HSE06 gives Ag$_{3}$Ga [Pm$\bar{3}$m] (+0.8% (111) biaxial strain) (remark: without LO-TO splitting) a highest Γ-point phonon frequency of 152 cm^-1.